DFT results

HSE06 on r2SCAN geometries run on a-InGaZnO4 (cooling rate 3 K/ps), Ga atom (bonded to 4 O; 3.13 Å from the defect) at interstitial H (charge -1; as H on metal; nearest metals Zn at 1.7 Å, Zn at 1.9 Å, In at 2.2 Å, Ga at 2.7 Å and Ga at 3.1 Å) (remark: such values missed their lab check; a learned potential made the glass; usually not the lowest form at this charge; includes a lasting rearrangement of the glass) finished: quadrupole coupling C_Q of ⁷¹Ga = 14.8 MHz